{"formula": "amorphous In-Zn-O with In:Zn = 2:1", "case": "In atom (bonded to 5 O; 2.43 Å from the defect) at an O vacancy (charge +2; the missing O was bonded to 4 In and 1 Zn; nearest metals Zn at 2.3 Å, In at 2.4 Å, In at 2.4 Å, In at 2.5 Å and In at 2.8 Å)", "xc": "HSE06 on r²SCAN geometries", "remark": "such values missed their lab check, which had only other elements; a learned potential made the glass; includes a lasting rearrangement of the glass; the sign means little, as η is near 1", "¹¹⁵In quadrupolar coupling constant C_Q [MHz]": -309}
{"formula": "Cu in fcc Rh: grain-boundary diffusion, Σ9 (221)[1-10] symmetric tilt", "xc": "r²SCAN", "remark": "this method missed its lab check", "migration energy of the Cu–vacancy pair on Rh sites along [1-10] [eV]": 0.85, "migration energy of the Cu–vacancy pair on Rh sites along [11-4] [eV]": 0.86, "migration energy of the Cu interstitial or interstitialcy along [1-10] [eV]": 0.90, "migration energy of the Cu interstitial or interstitialcy along [11-4] [eV]": 1.96}
{"formula": "HfZrO4", "sg": "Pc", "case": "C on O's site next to Sr on Hf's site, polar orthorhombic phase, Hf and Zr in alternate (001) planes, charge 0, on the O site with 2 Zr at 2.04 to 2.16 Å and 1 Hf at 2.13 Å", "xc": "r²SCAN", "Bader charge of one O atom 2.3 Å from the defect center [e]": -1.22, "Bader charge of one Zr atom 2.4 Å from the defect center [e]": 2.44, "Bader charge of one Zr atom 2.5 Å from the defect center [e]": 2.55, "Bader charge of one O atom 2.5 Å from the defect center [e]": -1.33, "Bader charge of one O atom 2.6 Å from the defect center [e]": -1.36, "Bader charge of one O atom 2.7 Å from the defect center [e]": -1.31}
{"formula": "Al", "sg": "No. 225", "case": "Mn-F complex (substitutional Mn and off-center substitutional F on two Al sites), periodic simulation cell of 108 sites", "xc": "PBEsol on rescaled r²SCAN geometries", "remark": "the same calculation in r2SCAN missed its lab check on indium's pairs in Cu and Ag; may include binding to the vacancy beside F; may not be converged with the k-mesh", "maximum binding energy among the configurations examined (attraction positive) [eV]": 0.085}
{"formula": "amorphous Ga-Zn oxide (Ga:Zn = 1:1)", "case": "O atom (bonded to 1 Ga and 3 Zn; 3.61 Å from the defect) at an O vacancy (charge 0; the missing O was bonded to 1 Ga and 2 Zn; nearest metals Zn at 1.4 Å, Ga at 1.7 Å, Zn at 1.9 Å, Ga at 3.1 Å and Ga at 3.4 Å)", "xc": "LAK on r²SCAN geometries", "remark": "such values missed their lab check; a learned potential made the glass", "¹⁷O C_Q [MHz]": -3.17}
{"formula": "Ta2N", "sg": "No. 162", "case": "Cd in an interstitial position", "xc": "optB86b-vdW on r²SCAN geometries", "remark": "not checked against measurements", "Cd defect formation energy (reference: elemental bulk Cd) [eV]": 8.63}
{"formula": "amorphous SiO2 surface with 4.1 OH groups per nm²", "case": "band of the antisymmetric C-H stretch of CH3 bonded to C (2 modes per cell) at the reacting site after the step O-H* + (O)2Hf(NEtMe)2* → (O)3Hf(NEtMe)* + HNEtMe (earlier: Hf(NEtMe)4 binds at O-H and loses NEtMe as HNEtMe, then the grafted group loses NEtMe as HNEtMe to another O-H), in-plane cell area of 1.5 nm²", "xc": "r²SCAN+rVV10", "remark": "such values missed their lab check in r2SCAN+rVV10; one small patch, and a learned potential made the glass; the product may have lower forms", "lowest harmonic normal-mode frequency within the band [cm-1]": 3102, "upper end of the band's harmonic frequency range [cm-1]": 3107}
{"formula": "hydroxylated hexagonal La2O3(0001), with 10.0 OH per nm²", "case": "Cl atom (bonded to Hf; accepting an H bond from O) of intact adsorbed HfCl4, coverage 0.83 per nm²", "xc": "r²SCAN+rVV10", "remark": "one of several forms of this termination; the surface is metastable, as it has a lower form; a bond of the surface opens", "interatomic distance between bonded Cl and Hf atoms [Å]": 2.43, "H···A contact length of the accepted hydrogen bond (D = O) [Å]": 2.18, "z coordinate relative to the highest non-hydrogen atom of the slab without adsorbate [Å]": 2.4}
{"formula": "(100) LiF", "case": "reaction Li(CH3COO)* → Li vacancy + Li(CH3COO)(g) at a top Li atom (originally bonded to 5 F), surface area of 1.18 nm² per cell", "xc": "ωB97M-V//r²SCAN+rVV10", "remark": "not checked against measurements", "etch product desorption energy [eV]": 3.14}
{"formula": "supported Sb_2 cluster on Ru(0001) with a quarter-monolayer (2×2) adlayer of hcp-site O", "case": "most stable configuration found, no reaction with the surface", "xc": "RPBE", "remark": "the same calculation in r2SCAN+rVV10 missed its lab check; rests on an intact structure that is metastable against reacting with the surface", "binding energy per atom relative to isolated adatoms (positive = bound) [eV]": -0.17, "adatom detachment energy (one atom, final state an isolated adatom) [eV]": -0.33, "Eb = (E_slab + n E_atom − E_cluster/slab)/n [eV]": 3.16}
{"formula": "ferroelectric SrBi2Ta2O9", "case": "Al atom occupying a Sr lattice site", "xc": "r²SCAN", "r_min(Al–O), charge state q = +1 [Å]": 1.85, "off-center distance of the Al dopant, charge state +1 [Å]": 1.20}
{"formula": "the reactant complex of the gas-phase protolysis Hf(NH2)2Cl2 + NH3 → Hf(NH2)3Cl + HCl", "case": "singlet", "xc": "PBE0-D3(BJ)//ωB97X-D3(BJ)", "remark": "not checked against measurements", "enthalpy at 298 K with respect to the infinitely separated reactants [kJ mol⁻¹]": -78.6}
{"formula": "Ti on Si's site near the interface of SiO2 on Si3N4", "case": "1.1 Å into the amorphous SiO2 from interface 2, at a site bonded to 1 N + 3 O", "xc": "TASK", "remark": "one site in one model; shallow levels aren't counted", "energetically favored charge state with the Fermi level at the top of the valence band of amorphous Si3N4 [e]": 0.00, "charge state of lowest formation energy at the conduction band minimum of amorphous Si3N4 [e]": -1}
{"formula": "non-crystalline Ga2O3", "case": "O atom (bonded to 3 Ga; 3.77 Å from the defect) at an O vacancy holding one H (charge +1; as H on metal; the missing O was bonded to 3 Ga; nearest metals Ga at 1.9 Å, Ga at 1.9 Å, Ga at 2.2 Å, Ga at 3.2 Å and Ga at 3.4 Å)", "xc": "LAK on r²SCAN geometries", "remark": "such values missed their lab check; a learned potential made the glass", "¹⁷O C_Q [MHz]": 6.26}
{"formula": "amorphous In-Ga-O with In:Ga = 3:1", "case": "O atom (bonded to 4 In; 2.45 Å from the defect) at interstitial H (charge +1; as a hydroxyl; nearest metals Ga at 2.2 Å, In at 2.6 Å, In at 2.6 Å, In at 2.7 Å and In at 2.7 Å)", "xc": "r²SCAN", "remark": "not checked against measurements; a learned potential made the glass; without the cell's charged background, about 0.2 eV higher per unit of positive charge; with the core hole its sign may differ", "ΔEB(O 1s, initial state) with respect to the pristine-film O average [eV]": 0.37, "initial-state O 1s core-level binding energy shift relative to the same atom in the defect-free structure [eV]": 0.21}
{"formula": "normal spinel MgAl2O4", "case": "Au atom occupying a Mg lattice site", "xc": "r²SCAN with HSE06 band edges", "remark": "this method missed its lab check", "highest stable charge state [e]": 2, "lowest stable charge state [e]": -1}
{"formula": "OH-terminated α-Al2O3(0001) with 15.3 bridging OH nm⁻²", "case": "band of the antisymmetric deformation of CH3 bonded to Al (10 modes per cell) at the reacting site after the step O-SiMe3* + Al2Me6 → O-Al2Me5* + SiMe4 (earlier: SiMe3(NMe2) binds at O-H and loses NMe2 as HNMe2), in-plane cell area of 1.4 nm²", "xc": "r²SCAN+rVV10", "remark": "such values missed their lab check in r2SCAN+rVV10; the product may have lower forms", "lowest harmonic normal-mode frequency within the band [cm-1]": 1437, "upper end of the band's harmonic frequency range [cm-1]": 1482}
{"formula": "decomposition of surface-bound CH into carbon and H adatoms on Ir(100)", "xc": "RPBE//rev-vdW-DF2", "activation energy (Ea) relative to the adsorbed reactant state [eV]": 1.08}
{"formula": "hydroxylated wurtzite ZnO(0001) surface with 5.6 OH per nm² in bridge sites", "case": "Cl atom (in Cl4Ta; bonded to Ta; Cl-Ta 2.42 Å) of reacted TaCl5 (split into Cl4Ta (on O and Zn) and Cl (on Zn)), areal coverage of 0.92 per square nanometer", "xc": "HSE06 ΔSCF on r²SCAN+rVV10 geometries", "remark": "not checked against measurements; the slab has an unscreened polarization field; other products may be lower", "EB(Cl 2p3/2) minus mean EB of the 5 Cl bonded to Ta in gaseous TaCl5 [eV]": -4.79}
{"formula": "decomposition of NH3* to NH2* + H* on Ru/Si-terminated RuSi(110) in the CsCl structure type, preloaded with 6.2 N/nm²", "case": "in-plane cell area 0.97 nm²", "xc": "harmonic transition-state theory on RPBE//rev-vdW-DF2", "remark": "the surface itself rearranges", "decadic logarithm of the forward rate coefficient in s⁻¹ at 200 °C": -0.1, "decadic logarithm of the forward rate coefficient in s⁻¹ at 300 °C": 2.2, "decadic logarithm of the forward rate coefficient in s⁻¹ at 400 °C": 3.9}
{"formula": "amorphous Ti45Al30O25", "case": "melt-quenched", "xc": "r²SCAN on PBEsol geometries", "remark": "a learned potential made the glass", "density of states at the Fermi level [states/(eV atom)]": 0.57}
{"formula": "W(110), with half a layer of O in threefold hollows (2×1)", "case": "adsorbed product of the step H2S → SH* + H* (H2S dissociates at a bond to H), coverage 0.88 per nm²", "xc": "r²SCAN on r²SCAN+rVV10 geometries", "remark": "the product may have lower forms", "work function after adsorption [eV]": 4.97}
{"formula": "Si", "case": "Au–In defect pair (Au_Si–In_Si), charge -1, spin 1/2, about Cs symmetry, nucleus: Si with 4 Si at 2.32 to 2.36 Å, 4.7 Å from the atom with the most spin, mean of 2 alike", "xc": "PBEsol on HSE06 geometries", "net unpaired spin inside the atomic Voronoi polyhedron [electrons]": 0.016}
{"formula": "amorphous InGaZnO_x (In/Ga/Zn molar ratio 1/4/1)", "case": "O atom (bonded to 2 Ga and 1 Zn; 3.44 Å from the defect) at interstitial H (charge +1; as a hydroxyl; nearest metals Ga at 2.3 Å, Zn at 2.3 Å, Ga at 2.4 Å, Ga at 2.5 Å and In at 2.8 Å)", "xc": "r²SCAN", "remark": "such values missed their lab check; a learned potential made the glass", "¹⁷O C_Q [MHz]": 6.23, "electric field gradient asymmetry parameter": 0.36}